Calculated properties

PBEsol run on PtSeS in P21/c finished: mean interatomic distance between platinum and its 4 nearest neighbouring atoms = 2.364 angstrom
r2SCAN run on Ru2CoNiAl4 in Cmmm finished: ΔEf = -0.70 eV per atom
PBE run on BaCaPt3O8 in R3m finished: hole effective mass (harmonic mean over directions) = 2.639 mₑ, polycrystalline shear modulus in the Voigt-Reuss-Hill approximation = 36.58 GPa, Hill Young's modulus EH = 98.59 GPa, max. Γ phonon freq. (computed cell) = 624.9 cm^-1, isotropic Poisson ratio (VRH) = 0.348, speed of sound (longitudinal, polycrystalline) = 4.542 km s⁻¹
PET-OMAD-S (machine-learned potential) run on (11-20) rhombohedral indium gallium antimonide In₄GaSb₅ surface in R3m, 6.8-Å-thick slab finished: surface energy = 0.44 J/m^2
PW91 run on HfSeTe, I dopant on a Te site (I_{Te}) in a sheet, 8.33% I doping (remark: doubtful) finished: work function = 4.53 eV
PBEsol run on (11-20) L11 PtCo surface in R-3m, 8.1-Å-thick slab finished: magnetization M = 1.17 μB per atom
HSE06 run on (11-20) rhombohedral In₅As₂Sb₃ surface in R3m, 9.0-Å-thick slab finished: calculated minimum direct energy gap = 1.325 eV [expt.: bulk InAs0.4Sb0.6 (alloy, F-43m): optical gap 0.1 eV (298 K, approximate composition of gap minimum; may be raised by Moss-Burstein shift, optical absorption)]
PBE run on theta-Al₂O₃, Ce dopant on an Al site (Ce_{Al}) (4-fold site), on 1 of 12 sublattice sites finished: substitution energy = 1.91 eV